We ran PET-OMAD-S (machine-learned potential) on CGeSi (space group Imm2) (+3% uniaxial strain along [100]) and found that its frequency of the lowest Γ-point optical mode (negative values denote imaginary frequencies) is 122.0 cm⁻¹.
We ran DFT-PBEsol on KPt2Se3 (space group R-3m) (remark: doubtful) and found that its static dielectric constant ε_0 is 13.
We ran HISS on CHf3N3Nb (space group Pmm2) and found that its calculated E_g is 0.0 eV.
When TaNi4Cu (space group F-43m) is calculated with DFT-r2SCAN, the electron-phonon coupling constant λ is 0.267 and the electron mean free path at room temperature is 5.048 nm.
When AlAsGaN (space group P2221) is calculated with PET-OMat-S (machine-learned potential), the Debye temperature from elastic constants is 442.2 K.
We ran DSH on Ba3O8Sb2 (space group R-3m) (+1.2% biaxial strain in the (0001) plane) and found that its calculated E_g is 6.4 eV.
We ran DFT-r2SCAN on SrRu2GeAs (space group I4mm) and found that its lattice parameter a is 4.255 Å, its unit cell dimension c is 10.61 Å, its density is 7.558 g/cc, its average nearest-neighbor distance is 2.608 Å and its mean separation ⟨d⟩ between germanium and its 4 closest neighbors is 2.429 Å.
We ran M06-HF on AgCl6IrTl2 (space group P-3m1) and found that its calculated E_g is 9.0 eV.
We ran HSE12s on AlGaIn2N4 (space group P-42m) (-3% biaxial strain in the (001) plane) and found that its calculated minimum vertical band gap is 2.079 eV.
We ran MACE-MPA-0 (machine-learned potential) on AlGaN2 (space group R-3m) (+1.5% uniaxial strain along [0001]) and found that its mean atomic volume is 9 Å³ per atom.
When Al2MoTi (space group Imm2) is calculated with WC (remark: doubtful: it includes the strain energy of another functional's geometry), the formation enthalpy is -0.3 eV per atom.
We ran r2SCAN+D3(BJ)+SOC on Al3GaN2Sb2 (space group Cmm2) and found that its electronic density of states near the Fermi level (within about 0.2 eV) is 0.210 states/eV per atom.
When Ge2I6Mn (space group C2/m) (on the lattice of MgGe2I6) is calculated with DFT-HSE06, the maximum local spin moment is 4.540 Bohr magnetons.
When NbS3SeW (space group P3m1) is calculated with HSE06+D3(BJ), the electronic density of states near the Fermi level (within about 0.2 eV) is 0.351 states/eV per atom, the Voigt–Reuss–Hill shear modulus is 47.52 GPa, the Young's modulus E in the Hill approximation is 117.0 GPa, the C11 is 237.7 GPa, the C12 is 57.98 GPa and the C13 is 10.97 GPa.
We ran BEEF-vdW on AsGa3Se3Te3 (space group R3m) and found that its electronic density of states near the Fermi level (within about 0.2 eV) is 0.283 states/eV per atom.
When TiSiO4 (space group Cmmm) is calculated with DFT (LDA) (remark: doubtful), the static dielectric constant ε_0 is 64. Experimentally, Ti0.5Si0.5O2 (alloy) has a static permittivity of 23 (sol-gel film calcined at 600 C, 0.5 kHz to 13 MHz, approximate).